[transition-state theory on ωB97M-V//r2SCAN+rVV10] hydroxylated m-HfO₂(-111) (2.3 terminal OH/nm², 2.3 bridging OH/nm²), reaction [C4H9S]* + HfCl4 → Cl* + [C4H9S]HfCl3* at a full inhibitor layer of butanethiol (bound by BuSH + OH* → C4H9S* + H2O; 3.8 per nm²), 1.31 nm² supercell, gas pressure 10 Pa (remark: not checked against measurements; from a constrained structure, not a true saddle; in the adsorbed product the ligand only bridges to the surface; the top may be a constrained point on the way into the layer; the top of the way in, as none of the reaction's own was located; with estimated vibrations): log10 kr (reverse reaction, kr in s⁻¹) at 250 °C = -0.9
[transition-state theory on optB88-vdW//r2SCAN+rVV10] clean Ru(0001), reaction C7H18NSi* + H2 → SiMe3(NEt2) + H* at a full inhibitor layer of (diethylamino)trimethylsilane (bound by SiMe3(NEt2) → SiC7H18N* + ½ H2; 1.9 per nm²), 1.57 nm² supercell, gas pressure 10 Pa (remark: r2SCAN+rVV10 missed its lab check on layers' densities and losses; the saddle covers only part of the step): log10 kr (reverse reaction, kr in s⁻¹) at 250 °C = 7.6, log10 of the reaction probability per impingement at T = 250 °C = -3.0
[transition-state theory on r2SCAN+rVV10] clean Cu(111), reaction C8H20NSi* → CH2* + C7H18NSi* at a full inhibitor layer of butyl(dimethylamino)dimethylsilane (bound by SiMe2(nBu)(NMe2) → SiC8H20N* + ½ H2; 1.3 per nm²), 1.48 nm² supercell (remark: this method missed its lab check on layers' densities and losses; an unconfirmed saddle; other bonds change too; the products may lie far above their lowest places; the saddle may be that of another motion; with estimated vibrations): log10 kr (reverse reaction, kr in s⁻¹) at 250 °C = 8.3
[transition-state theory on optB88-vdW//r2SCAN+rVV10] clean W(110), reaction C6H18NSi2* → CH2* + C5H16NSi2* at a full inhibitor layer of hexamethyldisilazane (bound by SiMe3(NHSiMe3) → Si2C6H18N* + ½ H2; 2.0 per nm²), 1.48 nm² supercell (remark: r2SCAN+rVV10 missed its lab check on layers' densities and losses; some of the layer's molecules broke further as it was packed; the products may lie far above their lowest places; with estimated vibrations): log10 kr (reverse reaction, kr in s⁻¹) at 250 °C = 10.8
[transition-state theory on r2SCAN+rVV10] TiN (100), bare, reaction MoCl5 → MoCl4* + Cl* at a full inhibitor layer of benzaldehyde (bound by benzaldehyde → benzaldehyde*; 2.2 per nm²), less one molecule per cell,, 1.78 nm² supercell, gas pressure 10 Pa (remark: not checked against measurements; an unconfirmed saddle; its electronic state is in doubt; other bonds change too; the inhibitors move aside, over an unknown barrier; with estimated vibrations): log10 kr (reverse reaction, kr in s⁻¹) at 400 °C = 6.9